DFT results

double perovskite Cs₂NaInF₆ / SevenNet-l3i5 (machine-learned potential) / lowest zone-center optical phonon frequency (negative if imaginary) 66.88 cm⁻¹
Al₇P₆Sb in R3m / DFT-PBEsol / lowest zone-center optical phonon frequency (negative if imaginary) 40.71 cm⁻¹
Pb₂SBr₂ in R3̄m / r2SCAN+rVV10 / lowest zone-center optical phonon frequency (negative if imaginary) 39.24 cm⁻¹
ordered CdSn₀.₅Si₀.₅Bi₂ in I4̄ / DFT-r2SCAN / lowest zone-center optical phonon frequency (negative if imaginary) 16.53 cm⁻¹
MgPb₃Se₃Te in R3m, on the lattice of CdPb3Se3Te / DFT-PBEsol / lowest zone-center optical phonon frequency (negative if imaginary) 31.70 cm⁻¹
CuBSSe in I212121 / DFT-r2SCAN / lowest zone-center optical phonon frequency (negative if imaginary) 75.46 cm⁻¹ / κl,avg (300 K) 6.961 W/(m K) / isotopically pure lattice thermal conductivity κ_pure at 300 K, averaged over x, y and z 7.121 W/(m K)
FePdRhGe in F4̄3m / HISS (remark: doubtful: the run may have ended in a false, metastable or unconverged electronic or spin state) / lowest zone-center optical phonon frequency (negative if imaginary) -296.4 cm⁻¹
Hf2TaNbGe2 in Immm / DFT-PBEsol / lowest zone-center optical phonon frequency (negative if imaginary) 90.71 cm⁻¹
ordered Ge₀.₂₅Si₀.₇₅C in P4̄m2, +1.5% uniaxial strain along [001] / DFT-r2SCAN / lowest zone-center optical phonon frequency (negative if imaginary) 212.6 cm⁻¹ / mean electronic dielectric constant ε∞ 6.801 / long-wavelength refractive index n∞ averaged over polarisation directions 2.608
BaCaNi in P21/m, +2% uniaxial strain along [100] / DFT-PBEsol / lowest zone-center optical phonon frequency (negative if imaginary) 49.95 cm⁻¹
Al₆PAs₅ in P3m1 / DFT-PBEsol / lowest zone-center optical phonon frequency (negative if imaginary) 44.22 cm⁻¹ / κl,avg (300 K) 40.88 W/(m K) / lattice contribution to the thermal conductivity normal to the c axis at 300 K 46.78 W/(m K) / isotopically pure lattice thermal conductivity κ_pure at 300 K, averaged over x, y and z 40.88 W/(m K)
AgCuSb in F4̄3m, -1.5% biaxial strain in the (001) plane / DFT-HSE06 / lowest zone-center optical phonon frequency (negative if imaginary) 95.65 cm⁻¹